DFT results

formula  case  method  remark  infrared band strength per cell for out-of-plane polarisation [km/mol]
α-cristobalite SiO2(101) with 4.9 single silanols per nm²  band of the antisymmetric N-C stretch of CH3 bonded to N (mixed with the rock of CH3 bonded to N; the lower in wavenumber of 2 such; one mode per cell) at the reacting site after the step O-Mo(NMe2)3* → O-MoH(NMe2)2* + MeN=CH2 (earlier: Mo(NMe2)4 binds at O-H and loses NMe2 as HNMe2), 1.6 nm² cell  r²SCAN+rVV10  not checked against measurements; the product may have lower forms  3.6